First-principles data

P4mm PbTiO<sub>3</sub>(001) slab between two SrO-terminated SrVO<sub>3</sub>(001) electrodes held at the same potential, 17 cation planes thick, ending in TiO2, cubic perovskite SrVO3 strained to fit the film, abrupt single-domain model
functional: r²SCAN+rVV10
remark: the same calculation in HSE06 missed its lab check; sensitive to spin; carriers spilled into the film in r2SCAN+rVV10, so barriers and fields reflect a pinned band edge, not the interface
E<sub>C</sub> − E<sub>F</sub> at the interface that the polarisation points away from: 0.85 eV
conduction-band offset from the electrode Fermi level (P toward the interface): -0.52 eV
hole injection barrier at the electrode from which the polarization points away: 1.11 eV
p-type SBH (polarization into the interface): 2.48 eV

Al_Hf–V_O complex at the 180° (010) domain wall in orthorhombic Pca2_1 Hf<sub>0.5</sub>Zr<sub>0.5</sub>O<sub>2</sub>, with the tetragonal pattern kept and the polar layers in register, cations ordered in planes that alternate along c, charge +1, defect at (0, 0, 0) and (0.25, -0.25, -0.25) of the non-polar parent's cell, 3-fold O site, one defect per 53 Å² of wall, wall moving with oxygen staying in its cation tetrahedron
functional: r²SCAN on r²SCAN+rVV10 geometries
remark: not checked against measurements; the wall slides freely from some places; uncorrected for its images' field, which can attract the wall
highest overall energy barrier for domain-wall motion past the defect in the easier direction: 0.473 eV
overall barrier to wall passage through the defect, higher-barrier direction: 0.607 eV

gaseous AsCl2(NHMe), name: dichloro(methylamino)arsine
functional: r²SCAN-D4//ωB97X-D3(BJ)
remark: not checked against measurements; the ion is at best metastable
adiabatic IP: 8.72 eV

monoclinic (P21/c) ZrO2 with Gd on 6.25% of the cation sites and compensating vacancies on 1.56% of the O sites, clamped to the polar phase's (001) plane at +3% biaxial strain, in its own lowest orientation, one quasi-random Zr30Gd2O63 cell
functional: DFT (r2SCAN)
remark: not checked against measurements
average clamped static dielectric constant: 20.4
strain-clamped static permittivity along the film normal, with both the long axis and the twofold axis in the plane of the film: 22.1
ε<sub>∞</sub> (mean): 4.76
lowest principal low-frequency permittivity at constant strain, electronic plus ionic: 17.7
intermediate principal clamped static permittivity ε^S: 21.4
largest principal static relative permittivity ε^S: 22.2

gas-phase dissociative ionization e⁻ + Nb(O)Me3 → Nb(O)Me2⁺ + CH3 + 2 e⁻
functional: CCSD(T)//ωB97X-D3(BJ)
remark: not checked against measurements; some of this molecule's thresholds have a large triples correction
thermodynamic threshold energy at 0 K: 10.45 eV

bare TiN(100), Al atom (bonded to 3 Cl, and to N of the surface) of intact adsorbed AlCl3, coverage 0.86 per nm²
functional: r²SCAN+rVV10
smallest bonded Al–Cl distance: 2.15 Å
maximum bond distance r<sub>max</sub>(Al–Cl): 2.17 Å
aluminum–nitrogen bond distance to the surface: 1.86 Å
z coordinate relative to the highest non-hydrogen atom of the slab without adsorbate: 2.0 Å

wurtzite GaN alloyed with Sc at 33.3% of the cation sites, (0001) film at +3% biaxial strain, one quasi-random Ga32Sc16N48 cell
functional: r²SCAN+rVV10
remark: not checked against measurements
thickness-extensional coupling factor squared, k_t²: 24.6 %

the reaction cyclo[C(CH2CH3)CH2CH2CH2CH2]* → cyclo[C(CH2CH3)CH2CH2CH2CH]* + H* on Al/Ni-terminated NiAl(110)
functional: r²SCAN+rVV10//rev-vdW-DF2
remark: not checked against measurements
ΔE of reaction with adsorbates at infinite separation: -0.53 eV

TiAl<sub>3</sub> (I4/mmm, no. 139), Ge diffusion by exchange with a vacancy, on Al's site, paired with a vacancy of Al
functional: DFT (r2SCAN)
remark: this method missed its lab check; an upper bound
E<sub>a</sub> for diffusion at constant c<sub>v</sub>: 0.96 eV

clean ruthenium (0001) surface, reaction Hf(NMe2)4 → C8H23HfN4* + H* (by C-H scission; Hf(NMe2)4 = tetrakis(dimethylamido)hafnium) at a full inhibitor layer of 3-hexyne (bound by hexyne → C6H9* + ½ H2; 3.2 per nm²), 1.57 nm² cell, gas at 10 Pa
functional: transition-state theory on rev-vdW-DF2//r²SCAN+rVV10
remark: not checked against measurements; a product has no bond to the surface, and might desorb; assumes that the H is carried off; with estimated vibrations
log10(r<sub>net</sub> / s⁻¹) per site at 150 °C, competing reactions neglected: -20.1
log10(r<sub>net</sub> / s⁻¹) per site at 250 °C, competing reactions neglected: -17.6
log10(r<sub>net</sub> / s⁻¹) per site at 350 °C, competing reactions neglected: -15.8

Co(CO)(NO)* dissociation to Co(NO)* + CO* on Si-precovered CoSi(100) (Co/Si termination, 15.4 Si adatoms nm⁻²), 1.17 nm² cell
functional: harmonic transition-state theory on rev-vdW-DF2
remark: this method missed its lab check on clean surfaces' barriers; the surface itself rearranges
log10 of the reverse rate coefficient in s⁻¹ per surface site at 300 °C, for unit coverages of the reacting species: 5.3

gas-phase ion-pair formation e⁻ + MoCl3(OEt) → MoCl2(OEt)⁺ + Cl⁻ + e⁻
functional: r²SCAN-D4//ωB97X-D3(BJ)
remark: not checked against measurements
thermodynamic threshold energy at 0 K: 7.72 eV

the reaction Al(C2H5)2* + RuCl2(CO)3* → Al(C2H5)2Cl* + RuCl(CO)3* on Al-terminated RuAl(100)
functional: harmonic transition-state theory on RPBE//rev-vdW-DF2
remark: close to its periodic image, so may depend on the cell's size; no saddle, as the path falls straight to the products
200 °C forward rate constant per site at unit coverages, log10(k/s⁻¹): 0.9
300 °C forward rate constant per site at unit coverages, log10(k/s⁻¹): 2.7
400 °C forward rate constant per site at unit coverages, log10(k/s⁻¹): 3.9
log10 of the reverse rate coefficient in s⁻¹ per surface site at 300 °C, for unit coverages of the reacting species: -3.4

an isolated pair of neutral He and In atoms, lowest electronic state found, spin-unrestricted
functional: scalar-relativistic r²SCAN
total spin squared ⟨S²⟩ at an interatomic distance of 0.3 Å: 3.75
total spin squared ⟨S²⟩ at an interatomic distance of 0.35 Å: 3.75
total spin squared ⟨S²⟩ at an interatomic distance of 0.4 Å: 3.75
total spin squared ⟨S²⟩ at an interatomic distance of 0.45 Å: 3.75
total spin squared ⟨S²⟩ at an interatomic distance of 0.5 Å: 3.75
total spin squared ⟨S²⟩ at an interatomic distance of 0.6 Å: 3.75

GeAsSe (Pnna, no. 52), I incorporated on the Se sublattice (ISe)
functional: DD-RSH-CAM
remark: this method missed its lab check
upper limit of the stable charge-state range: 1 e
lower limit of the stable charge states: -1 e

Sb-for-W substitution in a freestanding 2H-phase WSe<sub>2</sub> monolayer
functional: hybrid DFT (HSE06)
largest stable q (signed): 1 e
lower limit of the stable charge-state range: -1 e

the gas-phase dissociative ionization e⁻ + CNMe → NMe⁺ (rearranged) + C + 2 e⁻, parent molecule: methyl isocyanide
functional: r²SCAN-D4//ωB97X-D3(BJ)
thermodynamic threshold energy at 0 K: 16.09 eV

an extra Ir atom in fluorosilicate glass (SiOF) with 7% F, charge 0, mean over cells' lowest sites
functional: DFT (r2SCAN)
remark: this method missed its lab check; the glass is a bond-switching model
shortest interatomic distance from Ir: 1.90 Å

hydroxylated m-ZrO<sub>2</sub>(-111), bridging OH coverage 4.5 nm⁻², reaction Ru(tmm)(CO)3 → Ru(tmm)(CO)2* + CO (Ru(tmm)(CO)3 = tricarbonyl(trimethylenemethane)ruthenium) at a full inhibitor layer of acetylacetone (enol) (bound by Hacac + OH* → C5H7O2* + H2O; 3.0 per nm²), less one molecule per cell,, 1.33 nm² cell, gas at 10 Pa
functional: transition-state theory on ωB97M-V//r²SCAN+rVV10
remark: not checked against measurements; a spectator ligand has slipped on or left its metal; the reference layer relaxed to a lower form; with estimated vibrations
log10(r<sub>net</sub> / s⁻¹) per site at 150 °C, competing reactions neglected: -16.8
log10(r<sub>net</sub> / s⁻¹) per site at 250 °C, competing reactions neglected: -13.8
log10(r<sub>net</sub> / s⁻¹) per site at 350 °C, competing reactions neglected: -11.6

vanadium on W's site in free-standing monolayer WS2 (2H) under 2% biaxial compression
functional: hybrid DFT (HSE06)
remark: such sites, shapes and spins missed their lab check
net magnetic moment from spin at q = +1: 2 μ_B
shortest V–S interatomic distance at charge +1: 2.33 Å
net Bader charge of V in the +1 charge state: 1.44 e
net magnetic moment from spin at q = 0: 1 μ_B
shortest V–S interatomic distance at charge 0: 2.30 Å
net Bader charge of V in the 0 charge state: 1.43 e

Sc at the Σ9 (221)[1-10] symmetric tilt grain boundary in fcc Cu, one solute atom per 0.77 nm²
functional: DFT (r2SCAN)
remark: this method missed its lab check
lowest segregation energy, referenced to a substitutional site in bulk Cu (negative values favour segregation): -0.62 eV

gaseous AlCl2(PH3), name: dichloro(phosphine)aluminium
functional: ωB97X-D3(BJ)
E<sub>ZPE</sub>: 0.825 eV
lowest harmonic frequency: 62 1/cm
highest vibrational frequency in the harmonic approximation: 2536 1/cm

the gas-phase ion-pair formation e⁻ + TaCl(NH2) → Ta(NH2)⁺ + Cl⁻ + e⁻
functional: r²SCAN-D4//ωB97X-D3(BJ)
remark: not checked against measurements; a ground state's spin is unsure
thermodynamic threshold energy at 0 K: 8.32 eV

Al4Ca (I4/mmm), Al vacancy, the 4e Al site
functional: r²SCAN + dilute-defect thermodynamics
remark: not checked against measurements
effective energy of formation of the defect at low temperature, stoichiometric crystal: 0.66 eV

gaseous SnCl3(NC4H8)⁻, doublet, anion of: trichloro(pyrrolidino)tin
functional: ωB97X-D3(BJ)
shortest central atom–ligand distance d(Sn–Cl): 2.430 Å
longest Sn–Cl distance from the central atom to a ligand: 2.509 Å
Sn–N distance: 2.040 Å
smallest angle between two Sn–Cl bonds at the same Sn atom: 104 deg
maximum Cl–Sn–Cl valence angle: 148 deg
narrowest Cl–Sn–N angle: 96 deg

low quartz (SiO<sub>2</sub>), Fe incorporated on the Si sublattice (FeSi), charge +1, spin 3/2, about C2 symmetry, nucleus: Si with 4 O at 1.59 to 1.66 Å, 3.21 Å from the atom with the most spin, mean of 2 alike
functional: PBEsol on HSE06 geometries
remark: the isotropic part lacks core polarization
²⁹Si isotropic hf coupling (A<sub>xx</sub> + A<sub>yy</sub> + A<sub>zz</sub>)/3: -12.5 MHz
²⁹Si anisotropic HFCC A<sub>aniso</sub> (A∥ = A<sub>iso</sub> + 2A_aniso): -1.42 MHz

zinc-blende BP (F-43m), Zn on B's site
functional: DD-RSH-CAM
distance between Zn and its nearest neighbor P in the +1 charge state: 2.15 Å
Zn displacement from the ideal lattice site, charge state +1: 0.06 Å
distance between Zn and its nearest neighbor P in the 0 charge state: 2.16 Å
Zn displacement from the ideal lattice site, charge state 0: 0.05 Å
distance between Zn and its nearest neighbor P in the -1 charge state: 2.16 Å
Zn displacement from the ideal lattice site, charge state -1: 0.02 Å

2H-WSe2 (P63/mmc) with Ta on 2% of the W sites (3.2×10²⁰ cm⁻³), bulk layered crystal, periodic array of neutral dopants, at the undoped r2SCAN+rVV10 lattice, no spin-orbit coupling
functional: LAK on r²SCAN+rVV10 geometries
remark: not checked against measurements; the sampled k-points may miss some valleys
hole Fermi energy measured down from the top of the valence band: 0.183 eV
ε<sub>c</sub> − ε<sub>F</sub>: 1.356 eV

InAs (F-43m), in tension along [100], other stresses relaxed
functional: DFT (r2SCAN)
relative change in volume ΔV/V<sub>0</sub> under 30% tensile strain: 12.2 %
relative change in volume ΔV/V<sub>0</sub> under 32.5% tensile strain: 12.6 %
relative change in volume ΔV/V<sub>0</sub> under 35% tensile strain: 12.9 %
relative change in volume ΔV/V<sub>0</sub> under 37.5% tensile strain: 11.1 %

gas-phase reaction Zr(NCO)(NMe2)3 → Zr(NMe2)3 + NCO
functional: PBE0-D3(BJ)
remark: not checked against measurements
ΔH<sub>diss</sub>(298 K) of the bond: 518.5 kJ mol⁻¹
ΔS<sub>rxn</sub> at 298 K and 1 bar: 164 J/(mol K)

gas-phase reaction SiH3(OtBu) → SiH2 + tBuOH
functional: r²SCAN-D4//PBE0-D3(BJ)
remark: not checked against measurements; the saddle lies below the separated products
one-step enthalpic barrier at 298 K: 297.3 kJ mol⁻¹

WF6 adsorbed on Si0.5Ge0.5(100)-(2×1), with one H on each dimer atom, coverage 0.82 per nm², intact
functional: r²SCAN+rVV10
remark: the gap nearly closes, so it's sensitive to the cell and method; one random arrangement of the alloy
deformation energy of the surface: 0.00 eV
deformation energy of the adsorbate: 0.00 eV
ΔE<sub>int</sub> of the deformed adsorbate and slab: -0.35 eV
ΔE<sub>c</sub>,nl on adsorption (nonlocal dispersion term): -0.24 eV